Within HSE06 ΔSCF on r2SCAN+rVV10 geometries, a surface Ga atom (bonded to 3 N, and to O of the adsorbate; level with the adsorbate-free surface's top heavy atom; Ga-N 1.91 to 1.98 Å, Ga-adsorbate O 1.87 Å) beside reacted hexafluoroacetylacetone (enol) (split into C5HF6O2 (on Ga and N) and H (on N)) on clean GaN(10$\bar{1}$0) slab (coverage 1.01 × 10¹⁴ cm⁻²) (remark: its lab check passed, but had no case like this; its calibration, in a metal, may not carry over; other products may be lower) is found to have an E$_B$(Ga 2p3/2) (adsorbate-free surface E$_{vac}$ = 0, calibrated to one experimental line) of 1122.32 eV.

Within RPBE ΔSCF on r2SCAN+rVV10 geometries, a Ga atom (in ClGa; bonded to Cl) of reacted GaCl3 (split into ClGa (on Ti) and 2 × Cl (on Ti)) on clean TiN(100) slab (coverage 0.86 × 10¹⁴ cm⁻²) (remark: its lab check passed, but had no case like this; its calibration, in a metal, may not carry over; other products may be lower) is found to have a Ga 2p3/2 binding energy (referenced to the Fermi level, calibrated to one measured line) of 1117.77 eV.

Within HSE06 ΔSCF on r2SCAN+rVV10 geometries, a surface Ga atom (bonded to 5 O; 1.7 Å below the adsorbate-free surface's top heavy atom) beside the adsorbed product of the step TiCl4 → TiCl3* + Cl* on bare β-Ga2O3(010) (coverage 0.73 per nm²) (remark: its lab check passed, but had no case like this; the surface is metastable, as it has a lower form; its calibration, in a metal, may not carry over; the product may have lower forms) is found to have an E$_B$(Ga 2p3/2) (adsorbate-free surface E$_{vac}$ = 0, calibrated to one experimental line) of 1124.04 eV.

Within HSE06 ΔSCF on r2SCAN+rVV10 geometries, a surface Ga atom (bonded to 3 As, and to P of the adsorbate; 0.6 Å below the adsorbate-free surface's top heavy atom) beside intact adsorbed PH3 on bare In0.5Ga0.5As(110) (coverage 0.69 per nm²) (remark: its lab check passed, but had no case like this; the alloy is an ordered stand-in; its calibration, in a metal, may not carry over) is found to have an E$_B$(Ga 2p3/2) (adsorbate-free surface E$_{vac}$ = 0, calibrated to one experimental line) of 1121.88 eV.

Within r2SCAN ΔSCF on r2SCAN+rVV10 geometries, a surface Ga atom (bonded to 4 O, and to N of the adsorbate; 1.0 Å below the adsorbate-free surface's top heavy atom) beside the adsorbed product of the step O-Hf(NMe2)3* + H2O → O-Hf(NMe2)2(OH)* + HNMe2 (earlier: Hf(NMe2)4 binds at O-H and loses NMe2 as HNMe2) on amorphous InGaZnO4 with 6.9 OH per nm² (coverage 0.86 per nm²) (remark: its lab check passed, but had no case like this; one small patch, and a learned potential made the glass; the surface is metastable, as it has a lower form; its calibration, in a metal, may not carry over; the product may have lower forms) is found to have an E$_B$(Ga 2p3/2) (adsorbate-free surface E$_{vac}$ = 0, calibrated to one experimental line) of 1121.82 eV.

A surface Ga atom (bonded to 3 As, and to Cl of the adsorbate; 0.4 Å below the adsorbate-free surface's top heavy atom; one of 2 alike) beside intact adsorbed TiCl4 on clean GaAs(110) slab (coverage 0.74 × 10¹⁴ cm⁻²) was studied in PBEsol ΔSCF on r2SCAN+rVV10 geometries (remark: its lab check passed, but had no case like this; its calibration, in a metal, may not carry over), where its E$_B$(Ga 2p3/2) (adsorbate-free surface E$_{vac}$ = 0, calibrated to one experimental line) equals 1121.96 eV.

A Ga atom (bonded to 3 Cl, and to Si of the surface) of intact adsorbed GaCl3 on bare NiSi(010), in the setting Pnma, whose b is the shortest axis (coverage 0.89 per nm²) was studied in r2SCAN ΔSCF on r2SCAN+rVV10 geometries (remark: its lab check passed, but had no case like this; the thin slab distorts; the surface is metastable, as it has a lower form; partly dissociated, with a bond stretched by over 18%; its calibration, in a metal, may not carry over; at best metastable, as a reacted form is lower), where its Ga 2p3/2 binding energy (referenced to the Fermi level, calibrated to one measured line) equals 1117.50 eV.

Within RPBE ΔSCF on r2SCAN+rVV10 geometries, a Ga atom (in C2H5Ga; bonded to C, and to 3 Pd of the surface) of reacted GaEt3 (split into C2H5Ga (on Pd) and 2 × C2H5 (on Pd)) on bare Pd(111) (coverage 0.95 per nm²) (remark: its lab check passed, but had no case like this; its calibration, in a metal, may not carry over; other products may be lower) is found to have a Ga 2p3/2 binding energy (referenced to the Fermi level, calibrated to one measured line) of 1116.22 eV.

A Ga atom (in CH4GaO; bonded to O and C, and to 2 O of the surface) of the adsorbed product of the step O-GaMe2* + H2O → O-GaMe(OH)* + CH4 (earlier: GaMe3 binds at O-H and loses Me as CH4) on hydroxylated bixbyite In$_2$O$_3$(111) surface with 3.4 bridging OH groups per nm² (coverage 0.56 × 10¹⁴ cm⁻²) was studied in r2SCAN ΔSCF on r2SCAN+rVV10 geometries (remark: its lab check passed, but had no case like this; its calibration, in a metal, may not carry over; the product may have lower forms), where its E$_B$(Ga 2p3/2) (adsorbate-free surface E$_{vac}$ = 0, calibrated to one experimental line) equals 1121.58 eV.

Within HSE06 ΔSCF on r2SCAN+rVV10 geometries, a Ga atom (in C2H6Ga; bonded to 2 C, and to Si of the surface) of reacted GaMe3 (split into C2H6Ga (on Si) and CH3 (on Si)) on (2×2) adatom and rest-atom reconstruction of bare Si(111) (coverage 0.65 × 10¹⁴ cm⁻²) (remark: its lab check passed, but had no case like this; the real surface's full reconstruction is left out; its calibration, in a metal, may not carry over; other products may be lower) is found to have an E$_B$(Ga 2p3/2) (adsorbate-free surface E$_{vac}$ = 0, calibrated to one experimental line) of 1122.05 eV.

Within PBEsol ΔSCF on r2SCAN+rVV10 geometries, a Ga atom (in ClGa; bonded to Cl, and to 3 Co of the surface) of reacted GaCl3 (split into ClGa (on Co) and 2 × Cl (on Co)) on bare (0001)-oriented cobalt surface (coverage 1.19 × 10¹⁴ cm⁻²) (remark: its lab check passed, but had no case like this; its calibration, in a metal, may not carry over; other products may be lower) is found to have a Ga 2p3/2 binding energy (referenced to the Fermi level, calibrated to one measured line) of 1116.56 eV.